Calculated properties

Q: What does DFT-r2SCAN give for the (131) surface plane of niobium nickel boride NbNiB (Cmcm) (spin-paired calculation)?
A: The work function Φ is 4.01 eV.

Task: estimate the DFT-r2SCAN result for the (112) surface of LaNi2As2 (P4/nmm) (no spin).
Answer: work function Φ 3.87 eV

Task: estimate the DFT-PBEsol result for the (100) surface plane of half-Heusler ZrRuSb.
Answer: work function Φ 3.78 eV

Q: What does r2SCAN+rVV10 give for the (11-22) surface of SbTe2 (P-3m1)?
A: The work function Φ is 4.60 eV.

Q: What does r2SCAN+rVV10 give for the (01-18) surface plane of scandium tin oxide ScSnO2 (R-3m)?
A: The work function Φ is 3.86 eV.

Q: What does r2SCAN+rVV10 give for the (10-14) surface plane of zirconium tantalum carbide ZrTaC2 (R-3m)?
A: The work function Φ is 3.51 eV.

Q: What does r2SCAN+rVV10 give for the (031) surface plane of Ca-Ni-Al compound Ca3Ni2Al9 (Immm) (spin-paired calculation)?
A: The work function Φ is 3.61 eV.

Q: What does DFT-r2SCAN give for the (010) surface plane of Ti-Nb-Sn compound Ti2NbSn (Cmcm)?
A: The work function Φ is 4.45 eV.

Q: What does DFT-r2SCAN give for the (11-26) surface plane of Mg-Ni-Rh compound Mg4NiRh3 (R-3m) (spin-paired calculation)?
A: The work function Φ is 3.90 eV.

Q: What does r2SCAN+rVV10 give for the (001) surface plane of Co-Ir compound Co2Ir (Cmcm)?
A: The work function Φ is 5.16 eV.

Q: What does DFT-r2SCAN give for the (010) surface plane of molybdenum rhodium boride Mo2RhB2 (Pnnm)?
A: The work function Φ is 5.06 eV.

Task: estimate the DFT-r2SCAN result for the (021) surface plane of Ti-Nb-Os compound TiNbOs (Cmcm).
Answer: work function Φ 3.47 eV